neodymium gallate (110) (Pnma) deposited on titanium dioxide (101) (P4_2/mnm) by r2SCAN+rVV10 -> work of separation 1.95 J/m², shortest distance across 1.89 Å, interface dipole -0.872 eV
cobalt digermanide (110) (Cmce) deposited on magnesium chloride (0001) (P-3m1) by r2SCAN+rVV10 (remark: this method failed a lab check: work of separation) -> work of separation 0.236 J/m²
titanium dioxide (110) (P4_2/mnm) deposited on MgSe2 (110) (Pa-3), coincidence cell 2 by r2SCAN+rVV10 -> work of separation 1.20 J/m², shortest distance across 1.97 Å, interface dipole -0.0152 eV
R-3c GaF3(10-14) on R-3 BaSnF6(01-12) by r2SCAN+rVV10 -> work of separation 1.13 J/m², shortest distance across 1.89 Å, interface dipole 2.13 eV